{"formula": "orthorhombic Cu3BiSe4", "sg": "Pmn2_1", "case": "Zn_Cu (site 1 of 2), 1 out of 12", "xc": "GGA-PBEsol", "substitution energy [eV]": -0.83}
{"formula": "cubic V2MoIr", "sg": "Fm-3m", "case": "W_V, 1 out of 16", "xc": "HSE06 hybrid DFT", "substitution energy [eV]": 1.27}
{"formula": "CaMg3C4O12", "sg": "R32", "case": "Se substituting for O (site 2 of 3), 1 in 24", "xc": "SCAN+rVV10", "calculated widest gap near the Fermi level [eV]": 3.593, "calculated gap between filled and empty levels [eV]": 3.593}
{"formula": "Rh4Pt", "sg": "I4/m", "case": "(101) surface, 9.7 Å film", "xc": "GGA-PBEsol", "work function [eV]": 4.81}
{"formula": "cubic TiMnFePt", "sg": "F-43m", "case": "(110) surface plane, film thickness 4.2 Å", "xc": "PBEsol+SOC", "remark": "doubtful", "density of states within about 0.2 eV of the Fermi level [states/eV per atom]": 1.130, "largest spin moment on one atom [μB]": 3.295, "largest orbital moment on one atom, in size [μB]": 0.014}
{"formula": "CaHfBr6", "sg": "Pmma", "xc": "r2SCAN+D3(BJ)", "electron effective mass [m_e]": 0.90}
{"formula": "orthorhombic ordered Hf0.5Ti0.5O2", "sg": "Pnc2", "xc": "r2SCAN meta-GGA", "lattice constant a [Å]": 5.030, "lattice constant b [Å]": 4.758, "lattice constant c [Å]": 5.654}
{"formula": "monoclinic Ti3Ni2Si4", "sg": "C2/m", "case": "Ag_Ni, 1 out of 8", "xc": "DFT-LDA", "density of states within about 0.4 eV of the Fermi level [states/eV per atom]": 0.536}
{"formula": "tetragonal Mg3MnO4", "sg": "I4/mmm", "case": "(100) surface plane, film thickness 6.4 Å", "xc": "HSE12", "remark": "not the ground state", "calculated band gap [eV]": 2.42}
{"formula": "CuIn3", "sg": "P21/m", "case": "(010) surface, 7.9 Å film", "xc": "BEEF-vdW", "work function [eV]": 4.04}
{"formula": "monoclinic Sn5Se6", "sg": "C2/m", "case": "(010) surface plane, film thickness 18.4 Å", "xc": "TM", "density of states within about 0.2 eV of the Fermi level [states/eV per atom]": 0.235}
{"formula": "orthorhombic VRuCoNi", "sg": "Pmmm", "case": "v_V×, 32 atoms/cell", "xc": "r2SCAN meta-GGA", "remark": "doubtful", "density of states within about 0.4 eV of the Fermi level [states/eV per atom]": 0.769, "spin polarisation near the Fermi level [%]": -34.42, "net spin moment of the cell [μB]": 15.36, "largest spin moment on one atom [μB]": 1.800}
{"formula": "monoclinic Cs2SrZn2Se4", "sg": "C2/m", "xc": "GGA-PBEsol", "formation energy [eV/atom]": -1.20}
{"formula": "zircon-type HfSiO4", "xc": "MS0", "calculated widest gap near the Fermi level [eV]": 5.839, "calculated gap between filled and empty levels [eV]": 5.839, "measured": "HfSiO4 (amorphous): band gap = 6.0 eV"}
{"formula": "ilmenite CdSnO3", "case": "C_O, 1 out of 24", "xc": "r2SCAN meta-GGA", "net spin moment of the cell [μB]": 2}
{"formula": "tetragonal Ag8Sb", "sg": "I4/mmm", "case": "(100) surface plane, film thickness 4.3 Å", "xc": "DFT-LDA", "remark": "doubtful: it includes the strain energy of another functional's geometry", "surface energy [J/m2]": 1.40}